Q: What does ωB97X-D3(BJ) give for gaseous TaCl5(SMe2) (name: pentachloro(dimethyl sulfide)tantalum)?
A: The minimum center–ligand bond length r(Ta–Cl) is 2.268 angstrom, the longest Ta–Cl distance from the central atom to a ligand is 2.339 angstrom, the Ta–S separation is 2.695 angstrom, the smallest Cl–Ta–Cl valence angle is 89 degrees, the largest Cl–Ta–Cl bond angle is 166 degrees and the smallest ∠(Cl–Ta–S) is 83 degrees.

Q: What does PBE0-D3(BJ) give for gaseous TaCl5(C2H4)?
A: The smallest Ta-Cl interatomic distance, central atom to ligand is 2.245 angstrom, the longest Ta–Cl distance from central atom to ligand is 2.313 angstrom, the r(Ta-C) between the central atom and the ligand is 2.941 angstrom, the intrinsic atomic orbital partial charge on the central tantalum is 1.30 e and the net atomic charge of the central tantalum atom by Bader partitioning is 2.62 e.

Q: What does PBE0-D3(BJ) give for gaseous TaCl5(thf) (thf: tetrahydrofuran)?
A: The smallest Ta-Cl interatomic distance, central atom to ligand is 2.264 angstrom, the longest Ta–Cl distance from central atom to ligand is 2.330 angstrom, the r(Ta-O) between the central atom and the ligand is 2.218 angstrom, the intrinsic atomic orbital partial charge on the central tantalum is 1.34 e and the net atomic charge of the central tantalum atom by Bader partitioning is 2.71 e.

Q: What does ωB97X-D3(BJ) give for gaseous TaCl3(NEtMe) (name: trichloro(ethylmethylamido)tantalum)?
A: The minimum center–ligand bond length r(Ta–Cl) is 2.297 angstrom, the longest Ta–Cl distance from the central atom to a ligand is 2.314 angstrom, the Ta–N separation is 1.921 angstrom, the smallest Cl–Ta–Cl valence angle is 103 degrees, the largest Cl–Ta–Cl bond angle is 126 degrees and the smallest ∠(Cl–Ta–N) is 102 degrees.

Q: What does PBE0-D3(BJ) give for gaseous TaCl4(NHtBu)?
A: The smallest Ta-Cl interatomic distance, central atom to ligand is 2.302 angstrom, the longest Ta–Cl distance from central atom to ligand is 2.336 angstrom, the r(Ta-N) between the central atom and the ligand is 1.917 angstrom, the intrinsic atomic orbital partial charge on the central tantalum is 1.39 e and the net atomic charge of the central tantalum atom by Bader partitioning is 2.64 e.

Task: estimate the ωB97X-D3(BJ) result for gaseous TaCl5(CO) (name: carbonylpentachlorotantalum).
Answer: minimum center–ligand bond length r(Ta–Cl) 2.251 angstrom, longest Ta–Cl distance from the central atom to a ligand 2.321 angstrom, Ta–C separation 2.412 angstrom, smallest ∠(C–Ta–Cl) 80 degrees, max. bond angle C-Ta-Cl 180 degrees and smallest Cl–Ta–Cl valence angle 88 degrees

Task: estimate the ωB97X-D3(BJ) result for gaseous TaCl5(NMe3) (name: pentachloro(trimethylamine)tantalum).
Answer: minimum center–ligand bond length r(Ta–Cl) 2.271 angstrom, longest Ta–Cl distance from the central atom to a ligand 2.332 angstrom, Ta–N separation 2.461 angstrom, smallest Cl–Ta–Cl valence angle 88 degrees, largest Cl–Ta–Cl bond angle 171 degrees and smallest ∠(Cl–Ta–N) 82 degrees

Task: estimate the ωB97X-D3(BJ) result for gaseous TaCl4(NSi2H6)⁺ (doublet, cation of: tetrachloro(disilylamido)tantalum).
Answer: minimum center–ligand bond length r(Ta–Cl) 2.216 angstrom, longest Ta–Cl distance from the central atom to a ligand 2.300 angstrom, Ta–N separation 2.119 angstrom, smallest Cl–Ta–Cl valence angle 96 degrees, largest Cl–Ta–Cl bond angle 152 degrees and smallest ∠(Cl–Ta–N) 77 degrees

Q: What does ωB97X-D3(BJ) give for gaseous TaCl4(OEt) (name: tetrachloro(ethoxo)tantalum)?
A: The minimum center–ligand bond length r(Ta–Cl) is 2.294 angstrom, the longest Ta–Cl distance from the central atom to a ligand is 2.345 angstrom, the Ta–O separation is 1.820 angstrom, the smallest Cl–Ta–Cl valence angle is 88 degrees, the largest Cl–Ta–Cl bond angle is 177 degrees and the smallest ∠(Cl–Ta–O) is 89 degrees.

Task: estimate the ωB97X-D3(BJ) result for gaseous TaCl5(thf)⁻ (doublet, anion of: pentachloro(tetrahydrofuran)tantalum).
Answer: minimum center–ligand bond length r(Ta–Cl) 2.358 angstrom, longest Ta–Cl distance from the central atom to a ligand 2.402 angstrom, Ta–O separation 2.215 angstrom, smallest Cl–Ta–Cl valence angle 88 degrees, largest Cl–Ta–Cl bond angle 172 degrees and smallest ∠(Cl–Ta–O) 84 degrees

Task: estimate the ωB97X-D3(BJ) result for gaseous TaCl5⁻ (doublet, anion of: tantalum pentachloride).
Answer: minimum center–ligand bond length r(Ta–Cl) 2.324 angstrom, longest Ta–Cl distance from the central atom to a ligand 2.405 angstrom, smallest Cl–Ta–Cl valence angle 90 degrees and largest Cl–Ta–Cl bond angle 180 degrees

Q: What does ωB97X-D3(BJ) give for gaseous TaCl3(OiPr)⁻ (singlet, anion of: trichloro(isopropoxo)tantalum)?
A: The minimum center–ligand bond length r(Ta–Cl) is 2.372 angstrom, the longest Ta–Cl distance from the central atom to a ligand is 2.398 angstrom, the Ta–O separation is 1.873 angstrom, the smallest Cl–Ta–Cl valence angle is 88 degrees, the largest Cl–Ta–Cl bond angle is 178 degrees and the smallest ∠(Cl–Ta–O) is 89 degrees.

Q: What does ωB97X-D3(BJ) give for gaseous TaCl4(OAc)⁻ (doublet, anion of: (acetato)tetrachlorotantalum)?
A: The minimum center–ligand bond length r(Ta–Cl) is 2.341 angstrom, the longest Ta–Cl distance from the central atom to a ligand is 2.417 angstrom, the r(Ta-O) (center to ligand) is 2.178 angstrom, the smallest Cl–Ta–Cl valence angle is 92 degrees, the largest Cl–Ta–Cl bond angle is 174 degrees and the smallest ∠(Cl–Ta–O) is 87 degrees.

Q: What does ωB97X-D3(BJ) give for gaseous TaCl4(NH2)⁻ (doublet, anion of: amidotetrachlorotantalum)?
A: The minimum center–ligand bond length r(Ta–Cl) is 2.357 angstrom, the longest Ta–Cl distance from the central atom to a ligand is 2.424 angstrom, the Ta–N separation is 1.961 angstrom, the smallest Cl–Ta–Cl valence angle is 91 degrees, the largest Cl–Ta–Cl bond angle is 175 degrees and the smallest ∠(Cl–Ta–N) is 87 degrees.

Task: estimate the ωB97X-D3(BJ) result for gaseous TaCl3(OMe)⁻ (singlet, anion of: trichloro(methoxo)tantalum).
Answer: minimum center–ligand bond length r(Ta–Cl) 2.367 angstrom, longest Ta–Cl distance from the central atom to a ligand 2.394 angstrom, Ta–O separation 1.882 angstrom, smallest Cl–Ta–Cl valence angle 88 degrees, largest Cl–Ta–Cl bond angle 180 degrees and smallest ∠(Cl–Ta–O) 87 degrees

Q: What does PBE0-D3(BJ) give for gaseous TaCl4(dmae) (dmae: 2-dimethylaminoethoxo)?
A: The smallest Ta-Cl interatomic distance, central atom to ligand is 2.278 angstrom, the longest Ta–Cl distance from central atom to ligand is 2.355 angstrom, the r(Ta-O) between the central atom and the ligand is 1.870 angstrom, the r(Ta-N) between the central atom and the ligand is 2.471 angstrom, the intrinsic atomic orbital partial charge on the central tantalum is 1.43 e and the net atomic charge of the central tantalum atom by Bader partitioning is 2.73 e.